Calculated properties

* (CF4)(NOF3) (P1): DFT-HSE06 calculated E_gap 7.90 eV
* orthorhombic SiS2: r2SCAN+rVV10 net magnetic moment μ 0.00 μB per atom
* Rh3B2 (R-3c), spin-orbit: if heavy: DFT-r2SCAN electrical resistivity of a square nanowire 8 nm wide at 300 K (r2SCAN, with any SOC correction) 29.5 μΩ·cm
* YB2C2 (P4/mbm): DFT-r2SCAN net magnetic moment μ 0.00 μB per atom
* YZrNbB6 (yttrium zirconium niobium boride) (P6mm), (11-26) slab: DFT-r2SCAN surface energy σ 2.70 J/m²
* Cs4KNiO4 (cesium potassium nickel oxide) (P2_1/c): r2SCAN+U atomic volume 27.9 Å^3/atom
* Ni2GeTe3 (P2_1): r2SCAN+rVV10 shear modulus G 51 GPa, Young modulus 128 GPa
* Zn2GaSbO6 (R3): DFT-HSE06 heat of formation -1.57 eV atom⁻¹
* RbAuAl2Te4 (rubidium gold aluminum telluride) (P-1): DFT-r2SCAN shear modulus G 3 GPa, Young modulus 8 GPa
* La4Ni2ZrTiO12 (P-1): HSE06, on the structure from r2SCAN+U, of the electrons alone, at long wavelengths refraction index 2.180, birefringence 0.054
* Li5Cr2V5O12 (lithium chromium vanadium oxide) (P1): r2SCAN+U B0 153 GPa
* Rh7As5Se11 (R3), temperature: 600, bands: hse06, carriers: electrons, doping: 19: strained cells' stresses (r2SCAN) longitudinal elastic constant supplied to AMSET 217 GPa
* As4S3 (R3m), temperature: 600, bands: hse06, doping: 21: Boltzmann transport at a constant relaxation time (r2SCAN's bands fitted to HSE06's, with spin-orbit coupling) thermoelectric power for 10²¹ holes/cm³ at 600 K assuming a constant relaxation time 140 μV/K, hole conductivity effective mass at p = 10²¹ cm⁻³ and 600 K 1.72 mₑ, complexity factor Nv*K* for p-type doping of 10²¹ carriers/cm³ at 600 K 2.1, peak thermoelectric power factor (PF) for holes at 600 K with a constant relaxation time of 10 fs 33.6 μW/(cm K²), peak thermoelectric power factor (PF) for holes along the most favourable axis at 600 K with a constant relaxation time of 10 fs 41.6 μW/(cm K²), peak σS² along the most favourable axis relative to σS² along the least favourable axis at equal p-type doping (600 K) 2.4
* Hf2Ni (Fd-3m), (331) surface, no spin: DFT-r2SCAN surface energy σ 2.11 J/m²
* BaCr2VO6 (barium chromium vanadium oxide) (Cmc2_1), temperature: 300: Boltzmann equation in PET-OMat, on a structure that the potential relaxed and DFT didn't (remark: without scattering by spins) average κL at 300 K (MLIP, BTE) 6.31 W/(m K), highest principal lattice thermal conductivity at 300 K from the Peierls–Boltzmann equation with a machine-learned force field 8.62 W/(m K), lattice thermal conductivity along the least conductive direction at 300 K (BTE, machine-learned potential) 2.69 W/(m K), lattice thermal conductivity anisotropy ratio κ_max/κ_min at 300 K (BTE, machine-learned potential) 3.21, mean phonon thermal conductivity κph at 300 K for isotopically pure material (Boltzmann transport, machine-learned force field) 6.35 W/(m K), aa component of the lattice thermal conductivity tensor at 300 K (phonon Boltzmann equation, ML interatomic potential) 8.62 W/(m K)
* rock-salt TiC: DFT-r2SCAN logarithmically averaged phonon energy ħω_log 49.7 meV, λ⟨ω²⟩ (r2SCAN) 688 meV²
* BeTe (F-43m): DFT-HSE06 atomic volume 22.4 Å^3/atom
* intermetallic Ca3MgPd2Ag (Cmcm): DFT-r2SCAN atomic volume 24.0 Å^3/atom
* BeCd2ZnAs8 (beryllium cadmium zinc arsenide) (C222): r2SCAN+rVV10 B0 54 GPa
* Ti3B3N (Cmcm), spin-orbit: if heavy: DFT-r2SCAN electrical resistivity of a square nanowire 8 nm wide at 300 K (r2SCAN, with any SOC correction) 50.4 μΩ·cm
* Be6Al6C3Se5S4 (P2): DFT-r2SCAN atomic volume 16.0 Å^3/atom
* Sr2RuC18H18Cl6 (P-3): DFT-HSE06 calculated E_gap 2.53 eV
* Ti4CAs3 (P6_3/mmc): DFT-r2SCAN heat of formation -0.96 eV atom⁻¹
* Cu3Ge15O26 (P1): r2SCAN, for the best-conducting or the mean polarisation (remark: above a zero of ε1 at 0.32 eV that is too damped to count) ħω_p of the lowest plasmon (most conductive polarisation or polarisation average) 22.35 eV
* CuTa2O6 (copper tantalum oxide) (P2_1/c): r2SCAN+U heat of formation -2.65 eV atom⁻¹
* BeB2S4 (Pc): DFT-r2SCAN ρ 2.64 g cm⁻³, signed distance to the hull of all other phases (positive above) 42 meV per atom, cohesive energy Ec 4.66 eV atom⁻¹
* orthorhombic LaTaO4: r2SCAN, quasi-harmonic to first order mean linear thermal expansion coefficient at 300 K from r2SCAN 5.2 ppm/K, average linear thermal expansion coefficient from 300 to 1000 K calculated with r2SCAN 6.2 ppm/K, r2SCAN Grüneisen parameter γ at 300 K 0.81, isochoric temperature derivative of pressure at 300 K from r2SCAN 1.93 MPa/K, coefficient of thermal expansion αa in the a direction at 300 K calculated with r2SCAN 2.2 ppm/K, linear thermal expansion coefficient along the b axis at 300 K (r2SCAN) 11.6 ppm/K; vs observed: LaTaO4 (layered perovskite): linear thermal expansion coefficient 5.33 10⁻⁶/K (dilatometry)
* Ca2CuNi2V3O12 (C2/c): r2SCAN+U (remark: the magnetic order is undecided) net magnetic moment μ 0.00 μB per atom
* MnPtO4 (manganese platinum oxide) (I4_1md): DFT-r2SCAN heat of formation -1.30 eV atom⁻¹
* TlCuO (thallium copper oxide) (P2_1/m): strained cells' stresses (r2SCAN+U) longitudinal elastic constant supplied to AMSET 33 GPa
* SrZr2N3 (strontium zirconium nitride) (P-3m1): r2SCAN+rVV10 atomic volume 13.5 Å^3/atom
* löllingite-type RuAs2, (101) slab: DFT-r2SCAN WF 4.85 eV